We ran rev-vdW-DF2 on NH3(ads) on Ru(0001) with an initial EtCp coverage of 1.9 per nm² (periodic surface cell of 1.59 square nanometres) (remark: this method missed its lab check on clean surfaces; the clean surface's cell may differ in width) and found that its adsorption energy penalty vs. the clean surface (positive = weaker binding) is 0.38 eV.

When CHOH on Mo(110) precovered with 1.7 ethylbenzene molecules per nm² (1.75 nm² cell, PhEt: ethylbenzene) is calculated with RPBE//rev-vdW-DF2 (remark: the same calculation in rev-vdW-DF2 missed its lab check on clean surfaces; an adsorbed state may be short-lived; the search may have missed a lower arrangement of the layer; the clean surface's cell may differ in width), the adsorption energy penalty vs. the clean surface (positive = weaker binding) is 0.20 eV.